Simulation summary

Sr3Ca2Bi4 (P21/c)
functional: r²SCAN+rVV10 shifted to the HSE06 gap
refractive index at long wavelengths: 3.59
electronic permittivity: 12.9
refractive index at 589 nm: 4.20
birefringence at long wavelengths: 0.345
birefringence at 589 nm: 0.292
onset of direct absorption at 1 per μm: 0.58 eV

copper aluminum selenide (CuAl5Se8) (F-43m)
functional: r²SCAN shifted to the HSE06 gap
refractive index at long wavelengths: 2.67
electronic permittivity: 7.15
refractive index at 589 nm: 2.88
onset of direct absorption at 1 per μm: 1.89 eV
calculated onset above band gap: 0.26 eV
onset of direct absorption at 10 per μm: 3.62 eV

RhSeCl (P3m1)
functional: r²SCAN+rVV10 shifted to the HSE06 gap
refractive index at long wavelengths: 2.93
electronic permittivity: 8.61
refractive index at 589 nm: 3.37
birefringence at long wavelengths: 0.494
birefringence at 589 nm: 0.612
onset of direct absorption at 1 per μm: 2.50 eV

ScCmO3 (Pnma)
functional: r²SCAN shifted to the HSE06 gap
refractive index at long wavelengths: 2.07
electronic permittivity: 4.30
refractive index at 589 nm: 2.11
birefringence at long wavelengths: 0.042
birefringence at 589 nm: 0.045
Abbe number: 44

reznitskyite (VMgCaO4F)
functional: r²SCAN shifted to the HSE06 gap
refractive index at long wavelengths: 1.85
electronic permittivity: 3.42
refractive index at 589 nm: 1.89
birefringence at long wavelengths: 0.049
birefringence at 589 nm: 0.051
Abbe number: 33

Ba2NiP2O8 (P21/c)
functional: r²SCAN+U shifted to the HSE06 gap
refractive index at long wavelengths: 1.68
electronic permittivity: 2.84
refractive index at 589 nm: 1.70
birefringence at long wavelengths: 0.010
birefringence at 589 nm: 0.011
Abbe number: 64

CsDy(C2O4)(SO4)·H2O (P21/c)
functional: r²SCAN+rVV10 shifted to the HSE06 gap
refractive index at long wavelengths: 1.62
electronic permittivity: 2.63
refractive index at 589 nm: 1.63
birefringence at long wavelengths: 0.103
birefringence at 589 nm: 0.110
Abbe number: 63

Ag2TlAsO4 (I-42m)
functional: r²SCAN shifted to the HSE06 gap
refractive index at long wavelengths: 2.10
electronic permittivity: 4.41
refractive index at 589 nm: 2.18
birefringence at long wavelengths: 0.030
birefringence at 589 nm: 0.039
Abbe number: 18

barium lanthanum zinc oxide (BaLa2ZnO5) (I4/mcm)
functional: r²SCAN shifted to the HSE06 gap
refractive index at long wavelengths: 2.03
electronic permittivity: 4.14
refractive index at 589 nm: 2.07
birefringence at long wavelengths: 0.018
birefringence at 589 nm: 0.020
Abbe number: 37

C12H12N10O10S2Zn (P-1)
functional: r²SCAN+rVV10 shifted to the HSE06 gap
refractive index at long wavelengths: 1.69
electronic permittivity: 2.85
refractive index at 589 nm: 1.71
birefringence at long wavelengths: 0.179
birefringence at 589 nm: 0.192
Abbe number: 38

potassium sodium silver iodide (KNaAg2I4) (I222)
functional: r²SCAN+rVV10 shifted to the HSE06 gap
refractive index at long wavelengths: 2.01
electronic permittivity: 4.06
refractive index at 589 nm: 2.11
birefringence at long wavelengths: 0.163
birefringence at 589 nm: 0.188
Abbe number: 15

ZnNiTiO9P2 (Pnma)
functional: r²SCAN+U shifted to the HSE06 gap
refractive index at long wavelengths: 1.81
electronic permittivity: 3.27
refractive index at 589 nm: 1.84
birefringence at long wavelengths: 0.040
birefringence at 589 nm: 0.046
Abbe number: 36

LiLuC2O6 (R-3)
functional: r²SCAN shifted to the HSE06 gap
refractive index at long wavelengths: 1.70
electronic permittivity: 2.88
refractive index at 589 nm: 1.71
birefringence at long wavelengths: 0.182
birefringence at 589 nm: 0.190
Abbe number: 65

AcTlSeS (R3m)
functional: r²SCAN+rVV10 shifted to the HSE06 gap
refractive index at long wavelengths: 2.54
electronic permittivity: 6.45
refractive index at 589 nm: 2.74
birefringence at long wavelengths: 0.015
birefringence at 589 nm: 0.015
onset of direct absorption at 1 per μm: 3.11 eV

Bi2Te3 (bismuth telluride) (R3m)
functional: r²SCAN shifted to the HSE06 gap + SOC
refractive index at long wavelengths: 5.47
electronic permittivity: 30.0
refractive index at 589 nm: 4.49
birefringence at long wavelengths: 0.432
birefringence at 589 nm: 1.065
onset of direct absorption at 1 per μm: 0.39 eV
lab value: Bi2Te3 (R-3m): refractive index 9.2, electronic permittivity 50 (along c)

La2HTe2F (P-6m2)
functional: r²SCAN shifted to the HSE06 gap
refractive index at long wavelengths: 2.71
electronic permittivity: 7.32
refractive index at 589 nm: 2.98
birefringence at long wavelengths: 0.121
birefringence at 589 nm: 0.125
onset of direct absorption at 1 per μm: 2.45 eV

lead niobium fluoride (PbNbF7) (P21/m)
functional: r²SCAN shifted to the HSE06 gap
refractive index at long wavelengths: 1.73
electronic permittivity: 2.99
refractive index at 589 nm: 1.75
birefringence at long wavelengths: 0.013
birefringence at 589 nm: 0.014
Abbe number: 46

SnBF5 (Cc)
functional: r²SCAN+rVV10 shifted to the HSE06 gap
refractive index at long wavelengths: 1.58
electronic permittivity: 2.49
refractive index at 589 nm: 1.60
birefringence at long wavelengths: 0.025
birefringence at 589 nm: 0.029
Abbe number: 36

potassium thallium fluoride (KTl2F7) (Cmmm)
functional: r²SCAN shifted to the HSE06 gap
refractive index at long wavelengths: 1.58
electronic permittivity: 2.48
refractive index at 589 nm: 1.60
birefringence at long wavelengths: 0.027
birefringence at 589 nm: 0.033
Abbe number: 33

potassium yttrium iron chloride (KYFeCl6) (C2)
functional: r²SCAN+U+rVV10 shifted to the HSE06 gap
refractive index at long wavelengths: 1.71
electronic permittivity: 2.91
refractive index at 589 nm: 1.73
birefringence at long wavelengths: 0.029
birefringence at 589 nm: 0.033
Abbe number: 37

cesium rubidium plutonium fluoride (Cs3Rb2PuF9) (P-3m1)
functional: r²SCAN shifted to the HSE06 gap
refractive index at long wavelengths: 1.43
electronic permittivity: 2.05
refractive index at 589 nm: 1.44
birefringence at long wavelengths: 0.019
birefringence at 589 nm: 0.020
Abbe number: 83

K2PbO3 (Cmc21)
functional: r²SCAN shifted to the HSE06 gap
refractive index at long wavelengths: 1.88
electronic permittivity: 3.53
refractive index at 589 nm: 1.97
birefringence at long wavelengths: 0.087
birefringence at 589 nm: 0.115
Abbe number: 9.8

MoWTe2Se2 (P3m1)
functional: r²SCAN shifted to the HSE06 gap + SOC
refractive index at long wavelengths: 3.79
electronic permittivity: 14.3
refractive index at 589 nm: 4.38
birefringence at long wavelengths: 0.804
birefringence at 589 nm: 1.019
onset of direct absorption at 1 per μm: 1.29 eV

PbK2P4O12 (I-4)
functional: r²SCAN shifted to the HSE06 gap
refractive index at long wavelengths: 1.63
electronic permittivity: 2.66
refractive index at 589 nm: 1.65
birefringence at long wavelengths: 0.020
birefringence at 589 nm: 0.021
Abbe number: 55

barium copper thorium sulfide (Ba2Cu2ThS5) (C2/m)
functional: r²SCAN shifted to the HSE06 gap
refractive index at long wavelengths: 2.48
electronic permittivity: 6.16
refractive index at 589 nm: 2.68
birefringence at long wavelengths: 0.110
birefringence at 589 nm: 0.170
onset of direct absorption at 1 per μm: 1.96 eV

K2CeNpN4 (P2/m)
functional: r²SCAN shifted to the HSE06 gap
refractive index at long wavelengths: 2.51
electronic permittivity: 6.32
refractive index at 589 nm: 2.74
birefringence at long wavelengths: 0.611
birefringence at 589 nm: 0.784
onset of direct absorption at 1 per μm: 2.48 eV

FeVO4 (Cmcm)
functional: r²SCAN+U shifted to the HSE06 gap
refractive index at long wavelengths: 2.22
electronic permittivity: 4.94
refractive index at 589 nm: 2.33
birefringence at long wavelengths: 0.079
birefringence at 589 nm: 0.082
Abbe number: 15

C7H6ClFN2S (P-1)
functional: r²SCAN+rVV10 shifted to the HSE06 gap
refractive index at long wavelengths: 1.82
electronic permittivity: 3.32
refractive index at 589 nm: 1.87
birefringence at long wavelengths: 0.360
birefringence at 589 nm: 0.408
Abbe number: 21

rubidium strontium beryllium chloride (RbSrBeCl5) (C2/c)
functional: r²SCAN+rVV10 shifted to the HSE06 gap
refractive index at long wavelengths: 1.60
electronic permittivity: 2.57
refractive index at 589 nm: 1.62
birefringence at long wavelengths: 0.018
birefringence at 589 nm: 0.019
Abbe number: 51

rubidium cadmium indium chloride (Rb2Cd2InCl7) (I4/mmm)
functional: r²SCAN+rVV10 shifted to the HSE06 gap
refractive index at long wavelengths: 1.80
electronic permittivity: 3.25
refractive index at 589 nm: 1.84
birefringence at long wavelengths: 0.002
birefringence at 589 nm: 0.002
Abbe number: 27

SnSeS (Pmn21)
functional: r²SCAN+rVV10 shifted to the HSE06 gap
refractive index at long wavelengths: 2.84
electronic permittivity: 8.09
refractive index at 589 nm: 3.23
birefringence at long wavelengths: 0.096
birefringence at 589 nm: 0.036
onset of direct absorption at 1 per μm: 2.01 eV

MnNb2S6 (C2/m)
functional: r²SCAN+rVV10 shifted to the HSE06 gap
refractive index at long wavelengths: 4.48
electronic permittivity: 20.1
refractive index at 589 nm: 3.43
birefringence at long wavelengths: 2.732
birefringence at 589 nm: 1.335
onset of direct absorption at 1 per μm: 0.45 eV